DFT (PBEsol) run on ZrWHf2N4 in P-3m1, on the lattice of ZrWMo2N4 finished: ⟨dNN⟩ = 2.178 Å, average distance from the Hf site to its 6 nearest neighbors = 2.203 Å